Simulation summary

Calculations on a wurtzite ZnO(0001) thin film sandwiched between RuAl(110) electrodes under short-circuit conditions (8 cation planes thick, CsCl-type RuAl strained to fit the film, abrupt single-domain model, at the interface that the polarization points away from) with r2SCAN+rVV10 (remark: not checked against measurements; the electrode is strained by up to 6.2%; an electrode reconstructed) yield an areal density of O(film)–Al(electrode) contacts of 11.1 per nm², a minimum O(film)–Al(electrode) interatomic distance d_min of 1.87 Å, a mean contact distance between the film's oxygen and the electrode's aluminum atoms of 1.91 Å, an areal density of Zn(film)–Al(electrode) contacts of 2.2 per nm², a minimum Zn(film)–Al(electrode) interatomic distance d_min of 2.72 Å and a mean contact distance between the film's zinc and the electrode's aluminum atoms of 2.72 Å.